shorted metal-ferroelectric-metal structure of Pca2_1 Hf$_{0.5}$Zr$_{0.5}$O$_{2}$(001) with W(110) as top and bottom electrodes, 8 cation planes thick, ordered alloy, bcc W strained to fit the film, single domain, polarization counted from cubic fluorite, with Ge in place of all the outermost cations at its top interface, polarized toward the top interface
functional: r2SCAN+rVV10
remark: not checked against measurements; an interface reacted
n-type Schottky barrier shift at the top interface with respect to the stoichiometric case: -0.69 eV

a shorted capacitor of polar (Pca21) ZrO2 (111) between Ru(0001) electrodes, 6 cation planes thick, hcp Ru strained to fit the film, abrupt single-domain model, polarization counted from cubic fluorite, with 1/2 O removed and 1/2 F added for each outermost cation at its top interface, polarized away from the top interface
functional: LDA on r2SCAN+rVV10 geometries
remark: not checked against measurements
n-type Schottky barrier shift at the top interface with respect to the stoichiometric case: -0.21 eV